Calculated properties

- Ag2Al3, (001) film, about 10 Å thick (on the ordered crystal's own axes), with In for the outermost Al: PBE average nearest-neighbor distance 2.778 Å, vertical distance between the top and bottom atoms 9.593 Å, distance from a substituted site to the nearest host atom in the film 2.990 Å
- orthorhombic GaVS₄ [Cmcm, #63], (110)-oriented surface, film thickness 11.3 Å: PBEsol average nearest-neighbor distance 2.148 Å, vertical distance between the film's topmost and bottommost nuclei 9.912 Å, minimum interatomic distance 2.042 Å
- tetragonal TaZrCu [I4mm, #107], (100)-oriented surface, film thickness 7.2 Å: PBEsol average nearest-neighbor distance 2.707 Å, vertical distance between the film's topmost and bottommost nuclei 5.835 Å, minimum interatomic distance 2.618 Å
- rhombohedral NiCoSi₄ [R3̄m, #166], (112̄0)-oriented surface, film thickness 3.8 Å: PBE average nearest-neighbor distance 2.301 Å, vertical distance between the film's topmost and bottommost nuclei 2.102 Å, minimum interatomic distance 2.286 Å
- rhombohedral PbSnSe₂ [R3̄m, #166], (112̄0)-oriented surface, film thickness 6.5 Å: PBE average nearest-neighbor distance 2.938 Å, vertical distance between the film's topmost and bottommost nuclei 4.115 Å, minimum interatomic distance 2.894 Å
- CuMnSe2 [R-3m], (11-20) surface, 5.6 Å film: PBE average nearest-neighbor distance 2.512 Å, vertical distance between the film's topmost and bottommost nuclei 3.555 Å, minimum interatomic distance 2.441 Å
- trigonal Zn₃SSeTe [P3m1, #156], (112̄0)-oriented surface, film thickness 6.0 Å: PBEsol average nearest-neighbor distance 2.369 Å, vertical distance between the film's topmost and bottommost nuclei 4.747 Å, minimum interatomic distance 2.254 Å
- α-cristobalite-like CO2 [P41212], (100) surface, 9.9 Å film: LDA average nearest-neighbor distance 1.317 Å, vertical distance between the film's topmost and bottommost nuclei 9.042 Å, minimum interatomic distance 1.188 Å